First-principles data

A (110) slab of Ag₃CuAl₃ (I4mm, No. 107) (10.5 Å film) was studied in PBEsol, where its density of states within about 0.2 eV of the Fermi level equals 0.274 states/eV per atom.
Within rMS-RPBEl, FeNiCu₂ (P4mm, No. 99) is found to have a density of states within about 0.2 eV of the Fermi level of 0.562 states/eV per atom, a mean Fermi velocity of 4.712 10⁵ m/s, a spin polarisation near the Fermi level of -47.56 % and a largest spin moment on one atom of 2.809 μB.
Within PBEsol, the (100) surface of ScRu2P2 (I4/mmm) (4.0 Å film) is found to have a density of states within about 0.2 eV of the Fermi level of 0.814 states/eV per atom.
A (001) slab of Au₃Ag₆In₂ (C2/m, No. 12) (10.1 Å film) was studied in PBEsol (remark: doubtful), where its density of states within about 0.2 eV of the Fermi level equals 0.301 states/eV per atom.